Calculated properties

formula, symmetry, system, theory, remark, result
AgRbCl₂, P-3m1, -, DFT (PBE), doubtful, reciprocal of the direction-averaged inverse hole effective mass 1.585 m₀
HfZrO4, P-4m2, on the lattice of HfTiO4, DFT (LDA), doubtful, reciprocal of the direction-averaged inverse hole effective mass 0.991 m₀
CdPbSe₂, R-3m, at 1 GPa, DFT (PBEsol), doubtful: the gap is so narrow that the bands may be inverted, reciprocal of the direction-averaged inverse hole effective mass 0.396 m₀
CrMoO₆, Amm2, -, vdW-DF-cx, -, reciprocal of the direction-averaged inverse hole effective mass 1.493 m₀
BiAlO3, I4/mcm, -, DFT (r2SCAN), doubtful, reciprocal of the direction-averaged inverse hole effective mass 1.600 m₀
CdPbSSe, Pmm2, -, DFT (LDA), doubtful, reciprocal of the direction-averaged inverse hole effective mass 0.646 m₀
wurtzite aluminum nitride, P6₃mc, "-4.5% uniaxial strain along [11-20], other dimensions held", DFT (PBE), -, reciprocal of the direction-averaged inverse hole effective mass 0.816 m₀; strain energy 27.37 meV atom⁻¹; uniaxial stress σ (positive in tension) -18.84 GPa
Cs₂GeSe₃, C2/m, -, DFT (LDA), -, reciprocal of the direction-averaged inverse hole effective mass 1.245 m₀
Ge₃SiO₈, Immm, -3.6% uniaxial strain along [100], DFT (PBE), -, reciprocal of the direction-averaged inverse hole effective mass 1.392 m₀; strain energy 17.88 meV atom⁻¹; uniaxial stress σ (positive in tension) -17.49 GPa
ScYAl2O6, P4/mmm, -, DFT (PBEsol), -, reciprocal of the direction-averaged inverse hole effective mass 0.690 m₀
barium titanate, Pm-3m, on the lattice of PbTiO3, mBJ, doubtful, reciprocal of the direction-averaged inverse hole effective mass 1.311 m₀
Ta2O5, Cmmm, -1% biaxial strain in the (001) plane, mBJ, doubtful, reciprocal of the direction-averaged inverse hole effective mass 2.886 m₀
WMo₃S₈, Imm2, -, r²SCAN+D3(BJ), -, reciprocal of the direction-averaged inverse hole effective mass 0.708 m₀
Ca₄KAsO₃, P-6m2, -3% biaxial strain in the (10-10) plane, DFT (PBE), -, reciprocal of the direction-averaged inverse hole effective mass 2.239 m₀; strain energy 9.039 meV atom⁻¹; mean biaxial stress (tension positive) -1.951 GPa
SnTiPb₂O₆, Pmm2, "+1.5% biaxial strain in the (100) plane, other dimensions held", revPBE, doubtful, reciprocal of the direction-averaged inverse hole effective mass 0.698 m₀
Cd₂PbS₃, Cc, -1.2% uniaxial strain along [010], DFT (PBEsol), doubtful, reciprocal of the direction-averaged inverse hole effective mass 1.043 m₀